{"compound": "V_O–NH complex near the a-SiO2/a-InGaZnO4 interface (model 2)", "system": "2.3 Å into the amorphous InGaZnO4 from interface 1", "method": "HISS", "remark": "one site in one model; includes a wider rearrangement of the stack; not checked against measurements", "binding energy (positive if bound) relative to a free NH radical, charge 0 before and after [eV]": 5.25}
{"compound": "O vacancy with added NH near the a-HfO2/a-In2O3 interface", "system": "2.4 Å into the amorphous In2O3 from interface 1", "method": "HISS", "remark": "one site in one model; a lower structure may be missing; the passivant doesn't stay bonded at the defect; includes a wider rearrangement of the stack; its depth differs with its charge; not checked against measurements", "binding energy (positive if bound) relative to a free NH radical, charge +2 before and after [eV]": 1.33}